Simulation summary

r2SCAN+rVV10 predicts that the band of the O-H stretch of OH bonded to Si (one mode per cell) at the reacting site after the step O-HfCl3* + HCOOH → O-HfCl2(O2CH)* + HCl (earlier: HfCl4 binds at O-H and loses Cl as HCl) on (101) surface of α-cristobalite SiO2 with 4.9 Q³ silanols/nm² (1.6 nm² surface cell) (remark: the product may have lower forms) has a mean length of the stretching bonds of 0.961 Å and a Cartesian force constant between the bond's two atoms (along the bond) of 50.1 eV/Å².